formula, symmetry, case, theory, remark, energy to exchange two nearby atoms [eV]
TiTaC2, No. 123, "Ta_Ti + Ti_Ta antisite pair, charge: 0", r²SCAN, -, 0.09
PdSn3, No. 64, "Pd_Sn + Sn_Pd antisite pair, charge: 0", r²SCAN, -, 1.64
Ba3Al2Ge2, No. 71, "Al_Ge + Ge_Al antisite pair, charge: 0", r²SCAN, -, 0.55
YMoO3, No. 62, "Mo_Y + Y_Mo antisite pair, charge: 0", r2SCAN+U, -, 1.57
D011 nickel trialuminide, -, "Al_Ni + Ni_Al antisite pair, charge: 0", r²SCAN, -, 2.29
In6MoO12, No. 148, "In_Mo + Mo_In antisite pair, charge: 0", r²SCAN, -, 1.09
NaFe3(SO4)2(OH)6, No. 5, "Fe_Na + Na_Fe antisite pair, charge: 0", r2SCAN+U, -, 3.06
L11 PtCu, -, "Cu_Pt + Pt_Cu antisite pair, charge: 0", r²SCAN, -, 0.48
CuInTe2, I-42d, "Cu and In on each other's sites, charge: 0", r2SCAN+rVV10, -, 0.72
lacunar spinel GaMo4Se8, -, "Ga_Mo + Mo_Ga antisite pair, charge: 0", r²SCAN, -, 2.96
dicalcium cuprate, No. 71, "Ca_Cu + Cu_Ca antisite pair, charge: 0", r²SCAN, -, 3.73
RuO2, P42/mnm, "O and Ru on each other's sites, charge: 0", r²SCAN, -, 7.78
Zn2Ti3O8, No. 12, "Ti_Zn + Zn_Ti antisite pair, charge: 0", r²SCAN, -, 0.90
SrCr2O4, Pmmn, "Cr and Sr on each other's sites, charge: 0", r2SCAN+U, -, 5.68
Fe2C, Pnnm, "C and Fe on each other's sites, charge: 0", r²SCAN, "ends as another defect, in which an exchanged atom lies far from the site that it was given", 4.08
ZrMnSi2, No. 71, "Mn_Si + Si_Mn antisite pair, charge: 0", r²SCAN, -, 2.13
CuZnTi(PO4)3, No. 161, "Cu_Ti + Ti_Cu antisite pair, charge: 0", r²SCAN, -, 0.15
Gd2CuO4, I4/mmm, "Cu and Gd on each other's sites, charge: 0", r²SCAN, -, 1.86
Mn3Fe8Si5, No. 221, "Mn_Si + Si_Mn antisite pair, charge: 0", r²SCAN, -, -0.01
Zr3Al3C5, No. 194, "Al_Zr + Zr_Al antisite pair, charge: 0", r²SCAN, -, 3.25
KHo(CO3)2, No. 15, "Ho_K + K_Ho antisite pair, charge: 0", r²SCAN, -, 2.26
LaCu2Si2, No. 139, "Cu_Si + Si_Cu antisite pair, charge: 0", r²SCAN, -, 1.34
Zr3TiN4, R-3m, "Ti and Zr on each other's sites, charge: 0", r²SCAN, -, 0.14
ordered Mg0.2Hg0.4Cd0.4Se, No. 119, "Cd_Mg + Mg_Cd antisite pair, charge: 0", r2SCAN+rVV10, -, 0.02
Sc2In, No. 194, "In_Sc + Sc_In antisite pair, charge: 0", r²SCAN, -, 1.96
Sn2MoO6, P42/mnm, "Mo and Sn on each other's sites, charge: 0", r2SCAN+U, -, -0.10
B-gadolinium sesquioxide, -, "Gd_O + O_Gd antisite pair, charge: 0", r²SCAN, "ends as another defect, in which an exchanged atom lies far from the site that it was given", 9.21
LiBH4, Pnma, "B and Li on each other's sites, charge: 0", r²SCAN, "ends as another defect, in which an exchanged atom lies far from the site that it was given", 2.40
ordered Ga1.5Al0.5O3, No. 2, "Al_Ga + Ga_Al antisite pair, charge: 0", r²SCAN, -, 0.01
Ba2NbWO6, No. 225, "Nb_W + W_Nb antisite pair, charge: 0", r2SCAN+U, -, 0.89
CaCuP2O7, No. 14, "Ca_Cu + Cu_Ca antisite pair, charge: 0", r²SCAN, -, 1.96
CuInO(PO4), No. 62, "Cu_In + In_Cu antisite pair, charge: 0", r²SCAN, -, 1.15